DFT results

Calculations on tetragonal CaTl5PbH [P4/nmm, #129] with r²SCAN yield a magnetic moment of 0.00 μB/atom.

Calculations on α-ThSi2-type LaSi2 with PET-MAD yield an isochoric thermal pressure coefficient γ_V (ML potential, 300 K) of 3.24 MPa/K.

With HSE06, we obtain for trigonal LaGeSbO6 [P312, #149] a calculated band gap of 5.52 eV.

Calculations on trigonal La2H3 [P-3m1, #164] with r2SCAN+rVV10 yield a current spin polarization P (majority minus minority) of 23 %, an rms Fermi velocity of 3.45 10⁵ m/s, a minimum plasma energy ħω_p over all directions of 2.77 eV, a resistivity × mean free path (ρλ) of 19.7 10⁻¹⁶ Ω m², a minimum ρλ over the transport axes of 18.6 10⁻¹⁶ Ω m² and a ρλ along the worst axis of 22.6 10⁻¹⁶ Ω m².